Calculated properties

Q: What does r2SCAN+DMFT at 600 K with no U on the anions, paramagnetic give for O3-NaTiO2 (R-3m) (double counting: following, bands: r2scan, kelvin: 600, wavelength: 633)?
A: The DMFT energy of the lowest plasmon for the most conductive or the average polarisation is 1.96 eV.

Q: What does HSE06 give for Bi4O4SeCl2 (I4/mmm)?
A: The magnetic moment per atom is 0.00 μB per atom.